{"formula": "CaMg2P2O8", "sg": "P-3", "case": "(10-11) surface, 7.7 Å film", "xc": "DFT-r2SCAN", "surface energy [J/m2]": 0.5}
{"formula": "monoclinic TiSiNbGe3", "sg": "C2", "case": "(100) slab, 4.3-Å-thick slab", "xc": "rev-vdW-DF2", "remark": "doubtful: it includes the strain energy of another functional's geometry", "surface energy [J/m2]": 1.3}
{"formula": "orthorhombic YAsTe", "sg": "Pnma", "case": "(001) slab, 6.0-Å-thick slab", "xc": "DFT (LDA)", "remark": "doubtful: it includes the strain energy of another functional's geometry", "surface energy [J/m2]": 1.2}
{"formula": "cubic Ga6NiLa2", "sg": "Fm-3m", "case": "(311) slab, 10.6-Å-thick slab", "xc": "DFT-HSE06", "remark": "doubtful: it includes the strain energy of another functional's geometry", "surface energy [J/m2]": 1.0}
{"formula": "hexagonal Ga2RuY6", "sg": "P-62m", "case": "(10-10) slab, 20.0-Å-thick slab", "xc": "DFT-HSE06", "remark": "doubtful: it includes the strain energy of another functional's geometry", "surface energy [J/m2]": 1.1}
{"formula": "trigonal ZnCdMg2Se4", "sg": "P3m1", "case": "(11-20) slab, 8.3-Å-thick slab", "xc": "r2SCAN+D3(BJ)-ATM", "remark": "doubtful: it includes the strain energy of another functional's geometry", "surface energy [J/m2]": 0.5}
{"formula": "YCu2Zn", "sg": "Pnma", "case": "(100) surface, 3.4 Å film", "xc": "DFT (LDA)", "remark": "doubtful: it includes the strain energy of another functional's geometry", "surface energy [J/m2]": 1.9}
{"formula": "hexagonal GaRuHf", "sg": "P-62m", "case": "(10-10) slab, 6.1-Å-thick slab", "xc": "SevenNet-l3i5 (machine-learned potential)", "surface energy [J/m2]": 1.6}
{"formula": "hexagonal Ag2Ba", "sg": "P6/mmm", "case": "(11-20) slab, 9.6-Å-thick slab", "xc": "HSE12", "remark": "doubtful: it includes the strain energy of another functional's geometry", "surface energy [J/m2]": 0.6}
{"formula": "cubic HfCdF6", "sg": "Fm-3m", "case": "(001) slab, 12.6-Å-thick slab", "xc": "PET-OMAD-S+D3(BJ) (machine-learned potential)", "surface energy [J/m2]": 0.3}
{"formula": "orthorhombic ordered Ba0.5Ca1.5Ge", "sg": "Pmc21", "case": "(110) slab, 4.3-Å-thick slab", "xc": "DFT-PBEsol", "surface energy [J/m2]": 0.7}
{"formula": "TiPd2In", "sg": "Fm-3m", "case": "(110) surface, 6.7 Å film", "xc": "HISS+SOC", "remark": "doubtful: it includes the strain energy of another functional's geometry", "surface energy [J/m2]": 1.5}